Computed values

pre-reaction complex of the gas-phase ligand exchange AlH(CH3)Cl + AlH3 → AlH2Cl + AlH2(CH3), singlet state; ωB97X-D3(BJ); Al-C distance (bond that the reaction breaks) 1.93 Å; Al-C Mayer bond order (bond that the reaction breaks) 1.14; Al-H distance (bond that the reaction breaks) 1.73 Å; Al-H Mayer bond order (bond that the reaction breaks) 0.47; Al-H distance (bond that the reaction forms) 1.73 Å; Al-H Mayer bond order (bond that the reaction forms) 0.46
pre-reaction complex of the gas-phase ligand exchange Mo(CH2CHCH2)4 + AlH3 → MoH(CH2CHCH2)3 + AlH2(CH2CHCH2), singlet state; ωB97X-D3(BJ); Al-C distance (bond that the reaction forms) 2.48 Å; Al-C Mayer bond order (bond that the reaction forms) 0.40